Calculations on the formation of [Ge(C₇H₅O₃)(OH)₃(H₂O)] from [Ge(OH)₄] and C₇H₆O₃ in aqueous solution (ligand, in any protonation state: salicylate) with ωB97M-V/SMD//B3LYP-D4 with 12 explicit outer waters (remark: not checked against measurements, and ωB97M-V/SMD's mean absolute error on binding constants is 2.5 log units) yield a log10(K_eq) at T = 25 °C of -1.6 and a standard free energy of reaction (ΔG°_r, 25 °C) of 8.9 kJ mol⁻¹.

Calculations on [TaO(OH)₃(H₂O)₂](aq) + C₆H₉N₃O₂ ⇌ [TaO(C₆H₈N₃O₂)(OH)₂](aq) + 3 H₂O (ligand, in any protonation state: L-histidinate) with ωB97M-V/C-PCM//B3LYP-D4 with no outer waters (remark: not checked against measurements, and ωB97M-V/SMD's mean absolute error on binding constants is 9.3 log units) yield a log10(K_eq) at T = 25 °C of 13.3.

With r2SCAN-D4/SMD//B3LYP-D4 with no outer waters, we obtain for the exchange reaction C₆H₅NO₂ + [Ge(OH)₅]⁻ ⇌ H₂O + [Ge(C₆H₄NO₂)(OH)₄]⁻ in aq. solution (ligand, in any protonation state: picolinate) (remark: not checked against measurements, and ωB97M-V/SMD's mean absolute error on binding constants is 9.3 log units) a log10(K_eq) at T = 25 °C of 4.5.

With ωB97M-V/SMD//B3LYP-D4 with 12 explicit outer waters, we obtain for the aqueous equilibrium [MoO4]²⁻ + C6H6O ⇌ [MoO3(C6H5O)(OH)]²⁻ (ligand, in any protonation state: phenolate) (remark: not checked against measurements, and ωB97M-V/SMD's mean absolute error on binding constants is 2.5 log units) a log10(K_eq) at T = 25 °C of -5.6 and a standard free energy of reaction (ΔG°_r, 25 °C) of 31.7 kJ mol⁻¹.

With PBE0-D3(BJ)/SMD//B3LYP-D4 with 12 explicit outer waters, we obtain for the aqueous equilibrium [Hf(OH)2(H2O)6]²⁺ + C2H4O3 ⇌ [Hf(C2H2O3)(H2O)6]²⁺ + 2 H2O (ligand, in any protonation state: glycolate) (remark: not checked against measurements, and ωB97M-V/SMD's mean absolute error on binding constants is 2.5 log units) a log10(K_eq) at T = 25 °C of 8.1.